{"formula": "Cr2Ga3Y3O12", "sg": "Ia-3d", "case": "temperature: 600", "xc": "r2SCAN+U", "four-phonon scattering fraction for heat-carrying modes at 600 K from the Boltzmann transport equation with r2SCAN+U [%]": 4.8}